DFT results

Task: estimate the r²SCAN result for Fe6ZnInN2 (R-3m, No. 166).
Answer: wavelength of the dip in reflectivity 400 nm and reflectivity at the dip wavelength 42 %

Task: estimate the r²SCAN result for ordered Mg0.8Zn0.2Cu (P4/mmm, No. 123).
Answer: wavelength of the dip in reflectivity 690 nm and reflectivity at the dip wavelength 69 %

Q: What does r2SCAN+rVV10 give for Cs3Hg2SnBr9 (P-3m1, No. 164)?
A: The wavelength of the dip in reflectivity is 620 nm and the reflectivity at the dip wavelength is 6 %.

Q: What does r²SCAN give for Sc4RhAg3 (P4/mmm, No. 123)?
A: The wavelength of the dip in reflectivity is 490 nm and the reflectivity at the dip wavelength is 32 %.

Task: estimate the r²SCAN result for Pd2Zn3In (P6/mmm).
Answer: wavelength of the dip in reflectivity 620 nm and reflectivity at the dip wavelength 48 %

Task: estimate the r²SCAN result for Ru3Al2B2 (Cmmm, No. 65).
Answer: wavelength of the dip in reflectivity 410 nm and reflectivity at the dip wavelength 38 %

Q: What does r²SCAN give for Rh2MoGa (P4/mmm, No. 123)?
A: The wavelength of the dip in reflectivity is 440 nm and the reflectivity at the dip wavelength is 55 %.

Task: estimate the r²SCAN result for Mg4ZrAg (P4/mmm).
Answer: wavelength of the dip in reflectivity 720 nm and reflectivity at the dip wavelength 57 %